With DFT-r2SCAN, we obtain for aluminium arsenite (space group R-3) a r2SCAN high-frequency relative permittivity of 3.31. Calculations on VAsO4 (space group Pbcn) with DFT-r2SCAN yield a r2SCAN high-frequency relative permittivity of 4.53. Calculations on BaF7GaZn (space group P21/c) with DFT-r2SCAN yield a r2SCAN high-frequency relative permittivity of 2.37. With DFT-r2SCAN, we obtain for Ba2La2Se5 (space group Cmce) a r2SCAN high-frequency relative permittivity of 6.42. Calculations on dicesium tetramolybdate (space group P-1) with DFT-r2SCAN yield a r2SCAN high-frequency relative permittivity of 3.43. Calculations on forsterite (Mg2SiO4) (space group Pnma) with DFT-r2SCAN yield a r2SCAN high-frequency relative permittivity of 2.72. With DFT-r2SCAN, we obtain for gallium sesquiselenide (space group P61) a r2SCAN high-frequency relative permittivity of 6.73. In experiments on Ga2Se3 (phase not stated), the electronic permittivity is 8.9. With DFT-r2SCAN, we obtain for GaO3Sc (space group P63cm) a r2SCAN high-frequency relative permittivity of 4.17. Calculations on AgBiO2 (space group P21/m) with DFT-r2SCAN yield a r2SCAN high-frequency relative permittivity of 5.90. Calculations on In2AlAs3 (space group I-4m2) with DFT-r2SCAN yield a r2SCAN high-frequency relative permittivity of 10.56. With DFT-r2SCAN, we obtain for CsScO2 (space group Fd-3m) a r2SCAN high-frequency relative permittivity of 3.10. With DFT-r2SCAN, we obtain for S2SeZn3 (space group Cc) a r2SCAN high-frequency relative permittivity of 5.76.